Computed values

A surface W atom (bonded to 10 W, and to O and C of the adsorbate; level with the adsorbate-free surface's top heavy atom; one of 2 alike) beside intact adsorbed CoCp(CO)2 on bare (110)-oriented tungsten surface (surface coverage 0.88 nm⁻²) was studied in RPBE ΔSCF on r2SCAN+rVV10 geometries (remark: its lab check passed, but had no case like this; at best metastable, as a reacted form is lower), where its BE(W 4f7/2) relative to the Fermi edge with single-line experimental calibration equals 31.47 eV and its W 4f7/2 core-level shift with respect to the substrate line equals 0.07 eV.
Within r2SCAN ΔSCF on r2SCAN+rVV10 geometries, a W atom (in F5W; bonded to 5 F, and to O of the surface) of the adsorbed product of the step O-H* + WF6 → O-WF5* + HF on hydroxylated rutile SnO2(110), with 4.7 terminal OH and 4.7 bridging OH per nm² (coverage 0.78 per nm²) (remark: its lab check passed, but had no case like this; its calibration, in a metal, may not carry over; the product may have lower forms; less sure, as electrons probably drifted into a level that the hole pulls down; functionals disagree widely; less sure for a transition metal in a compound) is found to have a W 4f7/2 binding energy (referenced to the vacuum level of the adsorbate-free surface, calibrated to one measured line) of 42.59 eV.
A W atom (in ClO2W; bonded to 2 O and Cl, and to Cu of the surface) of reacted WO2Cl2 (split into ClO2W (on Cu) and Cl (on Cu)) on bare (111)-oriented copper surface (surface coverage 1.14 nm⁻²) was studied in r2SCAN ΔSCF on r2SCAN+rVV10 geometries (remark: its lab check passed, but had no case like this; its calibration, in a metal, may not carry over; other products may be lower; less sure for a transition metal in a compound), where its BE(W 4f7/2) relative to the Fermi edge with single-line experimental calibration equals 32.99 eV.